DFT results

With r²SCAN, we obtain for a small electron polaron in NbMg2LaN4 in Pmn21, No. 31 (remark: no self-trapped carrier was found) a trapping energy of 0.00 eV. Calculations on a small hole polaron in rock-salt magnesium sulfide in Fm-3m, No. 225 with r²SCAN (remark: no self-trapped carrier was found) yield a trapping energy of 0.00 eV. With r²SCAN, we obtain for a small hole polaron in CaZrS3O12 in R3c, No. 161 a trapping energy of 1.27 eV, a level above valence band of 2.96 eV and a distortion energy of 1.69 eV. With r²SCAN, we obtain for a self-trapped electron in SbO(AsO4) in P212121 (remark: no self-trapped carrier was found) a trapping energy of 0.00 eV. Calculations on a small electron polaron in cubic magnesium peroxide with r²SCAN yield a trapping energy of 3.11 eV, a level below conduction band of 4.82 eV and a distortion energy of 1.71 eV. Calculations on a small hole polaron in indium arsenide (InAs) with r2SCAN+rVV10 (remark: no self-trapped carrier was found) yield a trapping energy of 0.00 eV. With r2SCAN+rVV10, we obtain for a small electron polaron in ordered Cd0.5Zn0.5Se in P-4m2, No. 115 (remark: no self-trapped carrier was found) a trapping energy of 0.00 eV. Calculations on a small hole polaron in AgLaCaTe3 in P21/m, No. 11 with r2SCAN+rVV10 (remark: no self-trapped carrier was found) yield a trapping energy of 0.00 eV. With r2SCAN+rVV10, we obtain for a small electron polaron in BaB2Se4 in Cc, No. 9 a trapping energy of 0.01 eV, a level below conduction band of 0.63 eV, a distortion energy of 0.62 eV and a hopping barrier of 0.01 eV. With r2SCAN+rVV10, we obtain for a small electron polaron in BiSb3Te6 in R-3m, No. 166 (remark: no self-trapped carrier was found) a trapping energy of 0.00 eV. Calculations on a self-trapped electron in CdGeN2 in I-42d with r²SCAN (remark: no self-trapped carrier was found) yield a trapping energy of 0.00 eV. With r2SCAN+rVV10, we obtain for a small hole polaron in rubidium tetrabromoaurate (RbAuBr4) in P21/c, No. 14 a trapping energy of 0.26 eV, a level above valence band of 0.88 eV, a distortion energy of 0.62 eV and a hopping barrier of 0.07 eV.